Computed values

RPBE//rev-vdW-DF2 run on bond cleavage in CH3CH(CH3)OH* yielding CH3CH(CH3)O* and H* on the (111) facet of Ir after preadsorption of 1.9 C5H4Et per nm², 1.61 nm² cell finished: activation barrier from the adsorbed reactant = 0.88 eV
optB88-vdW//rev-vdW-DF2 run on SiH3Cl* → SiH3* + Cl* step on Ni/Si-terminated NiSi(111) carrying 1.9 preadsorbed N,N'-dimethylacetamidinate (Me-amd) ligands per nm², 1.54 nm² cell, Me-amd: N,N'-dimethylacetamidinate (remark: the same calculation in rev-vdW-DF2 missed its lab check on clean surfaces' barriers; an adsorbed state may be short-lived; the saddle has no imaginary mode on a rigid slab; the layer rearranges into a higher form than its reference, and a lower one may exist; the search may have missed a lower arrangement of the layer; a lower path, on which other bonds change too, may exist; the barrier may be too low, as DFT didn't follow the whole path; getting through the layer probably has a higher barrier) finished: activation barrier from the adsorbed reactant = 0.56 eV